Simulation summary

Calculations on TlCuPS₃ in #14 with DFT (r2SCAN) yield an effective mass of electrons at an angle of 20° to the normal of the (100) plane of 0.47 m_0, an effective mass m_n* for electrons 20° away from the c axis of 0.82 m_0 and an electron m* (∥ b) of 0.85 m_0.